We ran DFT-r2SCAN on In1 Mg1 Pd1 Pt1 (space group No. 216) and found that its CIELAB lightness L* is 80, its CIE a* is 6, its CIE b* is 25 and its CIELAB chroma is 26.
We ran DFT-r2SCAN on Au1 Ga1 (space group No. 140) and found that its CIELAB lightness L* is 81, its CIE a* is -5, its CIE b* is -3 and its CIELAB chroma is 6.
We ran DFT-r2SCAN on CaMg2Ag2 (space group I4/mmm) and found that its CIELAB lightness L* is 94, its CIE a* is -1, its CIE b* is 7 and its CIELAB chroma is 8.
When Al5 Y2 Zn12 (space group No. 166) is calculated with DFT-r2SCAN, the CIELAB lightness L* is 87, the CIE a* is -1, the CIE b* is -1 and the CIELAB chroma is 1.
When Au1 Ga4 Ni1 (space group No. 123) is calculated with DFT-r2SCAN, the CIELAB lightness L* is 78, the CIE a* is 5, the CIE b* is -5 and the CIELAB chroma is 7.
When O1 Pd1 Sc3 (space group No. 140) is calculated with DFT-r2SCAN, the CIELAB lightness L* is 69, the CIE a* is 4, the CIE b* is 0.00 and the CIELAB chroma is 4.
We ran DFT-r2SCAN on Cu1 Nb1 Ni1 (space group No. 191) and found that its CIELAB lightness L* is 82, its CIE a* is -1, its CIE b* is -5 and its CIELAB chroma is 5.
We ran DFT-r2SCAN on Mg8 Pd2 Pt1 (space group No. 12) and found that its CIELAB lightness L* is 88, its CIE a* is -1, its CIE b* is 3 and its CIELAB chroma is 3.
When Rh2 Sb1 Sr2 (space group No. 15) is calculated with DFT-r2SCAN, the CIELAB lightness L* is 76, the CIE a* is 2, the CIE b* is 4 and the CIELAB chroma is 5.
We ran r2SCAN+rVV10 on Ag1 In4 Se8 Sn1 (space group No. 160) and found that its CIELAB lightness L* is 61, its CIE a* is -2, its CIE b* is -4 and its CIELAB chroma is 5.
We ran DFT-r2SCAN on Au5 Cu6 Ni1 (space group No. 65) and found that its CIELAB lightness L* is 84, its CIE a* is 1, its CIE b* is 9 and its CIELAB chroma is 9.
When Au6 In2 Y1 (space group No. 12) is calculated with DFT-r2SCAN, the CIELAB lightness L* is 86, the CIE a* is 1, the CIE b* is 5 and the CIELAB chroma is 5.